1. SrMg5P4 (space group No. 164): AFQMC on cohesion (against r2SCAN+rVV10) correction by AFQMC to the cohesive energy -0.22 eV per atom
2. AuSiP (space group R3m): AFQMC on cohesion (against r2SCAN) correction by AFQMC to the cohesive energy 0.10 eV per atom
3. Ba2OTe (space group No. 129): AFQMC on cohesion (against r2SCAN) correction by AFQMC to the cohesive energy -0.11 eV per atom
4. Si (silicon): AFQMC on cohesion (against r2SCAN+rVV10) correction by AFQMC to the cohesive energy -0.06 eV per atom